Within r2SCAN, SrCd5Se6 [C2/m] (remark: doubtful: two programs disagree under PBEsol) is found to have an electron effective mass m* of 0.31 m_0.

Ba₂Zn₂O₂SeTe [P3m1] was studied in r2SCAN, where its electron effective mass m* equals 0.24 m_0.

ScInAl2N4 [C2/m] was studied in optB88-vdW, where its electron effective mass m* equals 0.59 m_0.

Within optB88-vdW, lithium thioindate [I4/mcm] is found to have an electron effective mass m* of 0.27 m_0.

mercury(II) metavanadate [C2/m] was studied in PBEsol (remark: doubtful), where its electron effective mass m* equals 4.32 m_0.

Within PBEsol, MgAlInS₄ [P222] is found to have an electron effective mass m* of 0.24 m_0.

Cu₂Ga₂TeS₃ [C2] was studied in r2SCAN, where its electron effective mass m* equals 0.15 m_0.

Al₂B₄AsP₅ [Cm] was studied in MS-PBEl (remark: doubtful), where its electron effective mass m* equals 0.37 m_0.

LiZrRhGe [F4̄3m] was studied in HSE06 (remark: doubtful), where its electron effective mass m* equals 1.00 m_0.

Cd₂ZnSeTe₂ [Cm] was studied in PBEsol, where its electron effective mass m* equals 0.06 m_0.

Mg₂SnGeO₆ [R3] was studied in r2SCAN+D3(BJ), where its electron effective mass m* equals 0.33 m_0.

BaSeWO₆ [P3] was studied in PBEsol (remark: doubtful), where its electron effective mass m* equals 2.66 m_0.

HgPbS [P3m1] was studied in MS0, where its electron effective mass m* equals 0.23 m_0.

Mg₃Hg₂Se₅ [R3m] was studied in HLE17, where its electron effective mass m* equals 0.15 m_0.

Ba₂Mg₂SiGe [Pmc2₁] was studied in r2SCAN (remark: doubtful: the gap is so narrow that the bands may be inverted), where its electron effective mass m* equals 1.17 m_0.

Within r2SCAN+rVV10, CdMg₃STe₃ [R3m] is found to have an electron effective mass m* of 0.21 m_0.

Within PBEsol, KBeSb [P6̄m2] is found to have an electron effective mass m* of 0.43 m_0.

Ba₄Tl₃InBi₄ [Cm] was studied in r2SCAN (remark: doubtful), where its electron effective mass m* equals 0.27 m_0.

Within rMS-RPBEl, NbGaF₆ [P312] (remark: doubtful) is found to have an electron effective mass m* of 6.52 m_0.

Mg₂ZrS₄ [C2/m] was studied in r2SCAN (remark: doubtful), where its electron effective mass m* equals 0.78 m_0.

Within LDA, Al₃BN₂P₂ [P4̄m2] (remark: doubtful: the gap is so narrow that the bands may be inverted) is found to have an electron effective mass m* of 0.36 m_0.

Within PBEsol, RbKMgH4 [I4mm] is found to have an electron effective mass m* of 0.44 m_0.

FrNa₂I₂Br [Cm] was studied in r2SCAN, where its electron effective mass m* equals 0.35 m_0.

Within r2SCAN, Sr₅MgSe₅S [Cm] (remark: doubtful) is found to have an electron effective mass m* of 0.41 m_0.

Within r2SCAN-L, CaAl2As2 [R-3m] is found to have an electron effective mass m* of 0.36 m_0.

Within r2SCAN, Ba₃SrTa₂S₉ [P3̄m1] is found to have an electron effective mass m* of 0.37 m_0.

GdTeCl [P4/nmm] was studied in r2SCAN, where its electron effective mass m* equals 0.39 m_0.

Within LDA, InAlTe₃ [Cc] is found to have an electron effective mass m* of 0.24 m_0.

Within PBEsol+D3(BJ), Cd₂Al₂S₂Se₃ [P3̄m1] is found to have an electron effective mass m* of 0.27 m_0.

phosphorus trichloride [P6₃] was studied in PBEsol+D3(BJ) (remark: doubtful), where its electron effective mass m* equals 1.35 m_0.

Within PBEsol, Ra4S3O [C2/m] (remark: doubtful) is found to have an electron effective mass m* of 0.56 m_0.

Tl2SCl6 [Fm-3m] was studied in vdW-DF-C09, where its electron effective mass m* equals 0.46 m_0.